Calculated properties

When Mo(cyclo[CCHCHCHCHCH]) adsorbed on Mo(321) is calculated with rev-vdW-DF2 (remark: this method missed its lab check), the E$_{form}$ (ref. Mo(s), CH$_4$(g), H$_2$(g)) is 4.68 eV.